Calculated properties

We ran r2SCAN+rVV10 on the reaction SnH2* → Sn* + H2(g) (elimination from an adsorbed fragment; the group's H leaves with one of its own H atoms) bridging neighbouring atoms of two dimers in one row (Si and Si) on 2×1-reconstructed Si(001) with all other surface sites terminated by H (2.36 nm² surface cell) (remark: its k-points omit Γ, so the gap may be too wide) and found that its E_LUMO − E_vac of the slab after reaction, with any gaseous byproduct removed is -3.73 eV.